Compound & Space group & System & Theory & Remark & Calculated band gap [eV] & measured \\
\hline
L12 Fe₃Ga & - & strained +4.5% in shear between [001] and [110] & r²SCAN & - & 0.00 & - \\
TiRh4 & I4/m & - & HSE & - & 0.00 & - \\
orthorhombic HfNb₈Ti & Cmmm, no. 65 & (010) biaxial strain, ε∥ = +4.5%, ε⊥ = 0 & HSE03 & - & 0.00 & - \\
RuPt2Al4 & R-3m & +1% uniaxial strain along [0001] & HSE12s+SOC & - & 0.00 & - \\
Heusler AlCu₂Sc & - & - & HSE & - & 0.00 & - \\
LaCu & R-3m & - & HSE & - & 0.00 & - \\
orthorhombic Mo₃TaTi₂ & Cmm2, no. 35 & - & HSE & - & 0.00 & - \\
tetragonal MgO₂Zn & P4/mmm, no. 123 & uniaxial strain ∥ [110]: -0.5% & r²SCAN & - & 2.32 & Mg0.5Zn0.5O (alloy): band gap 4.5 eV (film, metastable solid solution) \\
monoclinic MoNb₃W₄ & Cm, no. 8 & (001) plane strained biaxially by -0.75% & GGA-PBEsol & - & 0.00 & - \\
monoclinic AsFO & Cc, no. 9 & - & HSE06+D3(BJ) & - & 5.55 & - \\
MoFe5 & C2/m & - & r²SCAN & doubtful & 0.00 & - \\
cubic Ba₃MgSe₄ & Pm3̄m, no. 221 & - & HSE & - & 0.96 & - \\
monoclinic Ag₂S₄SnZn & Pc, no. 7 & (001) biaxial strain, ε∥ = +1.5%, ε⊥ = 0 & HSE & - & 1.80 & - \\
monoclinic BaHg₄In₄Sr₃ & Pm, no. 6 & at the lattice parameters of BaSr₃Zn₄In₄ & HSE & - & 0.00 & - \\
rhombohedral BrMg₂N & R3m, no. 160 & - & GLLB-SC & - & 4.00 & - \\
tetragonal BO₄V & I4₁/amd, no. 141 & - & HSE & - & 2.40 & - \\